DFT results

* LiIrTeO6 [P-31c]: r2SCAN meta-GGA number of electrons in occupied 2p states per O atom 4.9, occupied O 2p band center relative to the Fermi level -3.98 eV
* AgCuInGaTe4 [I-4]: r2SCAN+rVV10 number of electrons in occupied 5p states per In atom 1.7, number of electrons in occupied 4s states per Ga atom 1.2, occupied Ga 4s band center relative to the valence band maximum -7.45 eV, number of electrons in occupied 4p states per Ga atom 1.9, number of electrons in occupied 5s states per Te atom 1.7, occupied Te 5s band center relative to the valence band maximum -11.63 eV
* hexagonal Ti3PtN2 [No. 194]: r2SCAN meta-GGA number of electrons in occupied 5d states per Pt atom 8.9, occupied Pt 5d band center relative to the Fermi level -3.81 eV, number of electrons in occupied 3d states per Ti atom 2.6, occupied Ti 3d band center relative to the Fermi level -3.33 eV, number of electrons in occupied 2p states per N atom 4.2, occupied N 2p band center relative to the Fermi level -5.75 eV
* monoclinic Ca2BaGeBr8 [No. 10]: r2SCAN+rVV10 number of electrons in occupied 5p states per Ba atom 6.0, occupied Ba 5p band center relative to the valence band maximum -11.67 eV, number of electrons in occupied 4s states per Ge atom 2.0, occupied Ge 4s band center relative to the valence band maximum -5.94 eV, number of electrons in occupied 4p states per Ge atom 1.6, number of electrons in occupied 4p states per Br atom 5.6
* rhombohedral Np3K4S8 [No. 166]: r2SCAN+rVV10 number of electrons in occupied 3p states per K atom 6.0, occupied K 3p band center relative to the valence band maximum -13.24 eV, number of electrons in occupied 6d states per Np atom 2.2, number of electrons in occupied 5f states per Np atom 3.9, occupied Np 5f band center relative to the valence band maximum -0.69 eV, number of electrons in occupied 3p states per S atom 4.7
* trigonal Y2C [No. 164]: r2SCAN+rVV10 number of electrons in occupied 4d states per Y atom 1.8, number of electrons in occupied 2p states per C atom 3.4, occupied C 2p band center relative to the Fermi level -1.82 eV
* triclinic C12H10CuN12 [No. 2]: r2SCAN+rVV10 number of electrons in occupied 3d states per Cu atom 9.3, occupied Cu 3d band center relative to the valence band maximum -2.19 eV, number of electrons in occupied 2p states per C atom 2.4, occupied C 2p band center relative to the valence band maximum -5.38 eV, number of electrons in occupied 2p states per N atom 3.8, occupied N 2p band center relative to the valence band maximum -4.23 eV
* Ca2LaGe4 [Immm]: r2SCAN meta-GGA number of electrons in occupied 5d states per La atom 2.2, occupied La 5d band center relative to the Fermi level -2.29 eV, number of electrons in occupied 4f states per La atom 0.2, occupied La 4f band center relative to the Fermi level -1.28 eV, number of electrons in occupied 4s states per Ge atom 1.5, occupied Ge 4s band center relative to the Fermi level -8.80 eV